Calculated properties

YCuS2 (space group P212121), Sb substituting for S (site 1 of 2), 1 in 16
functional: HSE06
calculated widest gap in the density of states around E_F: 0.951 eV
calculated ε(lowest unoccupied) − ε(highest occupied): 0.000 eV

AlB2 (space group P6/mmm), (10-11) surface, 10.2 Å film
functional: LDA
calculated E_g: 0.00 eV

Hf2ZrTi7Zn10 (space group I4mm, no. 107)
functional: r2SCAN
near-Fermi-level density of states (DOS, window half-width ≈ 0.4 eV): 0.583 states/eV per atom
ΔE_mix vs. P4/mmm HfZr4Zn5 and P4/mmm HfTi4Zn5: 4.333 meV per atom

Hf3Ta2S2Se8 (space group P1, no. 1), Br(Se) (site 1 of 8), 1-in-16 replacement
functional: rVV10
near-Fermi-level density of states (DOS, window half-width ≈ 0.4 eV): 0.281 states/eV per atom

Sc6NiGa5 (space group Cmmm, no. 65)
functional: PET-OMat-S (machine-learned potential)
ΔE_f: -0.57 eV atom⁻¹

NbSe2 (space group P6_3/mmc, no. 194), Bi(Nb) (site 2 of 2), 1-in-12 replacement
functional: r2SCAN+D3(BJ)
near-Fermi-level density of states (DOS, window half-width ≈ 0.4 eV): 0.551 states/eV per atom

Ge8Si5C3 (space group Cm, no. 8), neutral Ge(C) (site 1 of 3), 48-atom supercell
functional: r2SCAN
near-Fermi-level density of states (DOS, window half-width ≈ 0.4 eV): 0.082 states/eV per atom

ScSe (space group P-6m2), (11-20) surface, 12.6 Å film
functional: PBEsol
work function: 3.30 eV

Cr4Al3 (space group I4/mmm, no. 139), Ga(Al) (next to 8 Al and 6 Cr), 1-in-15 replacement
functional: PBEsol+DMFT
largest local d moment surviving at long times in the paramagnet: 0.388 μ_B
instantaneous d-shell moment (maximum over sites): 2.002 μ_B

Ru3Ni (space group P-6m2, no. 187), (11-20) face, 8.0 Å thick film
functional: HSE06
calculated E_g: 0.00 eV

V2MoMn (space group Pmma, no. 51)
functional: LDA
near-Fermi-level density of states (DOS, window half-width ≈ 0.4 eV): 0.649 states/eV per atom

Ni3CuAl2 (space group Cmmm, no. 65), neutral v(Ni) (next to 6 Al, 2 Cu and 4 Ni), 36-atom supercell
functional: r2SCAN
average nearest-neighbor outward relaxation at the defect site: -0.022 Å
maximum change in position of a host atom: 0.124 Å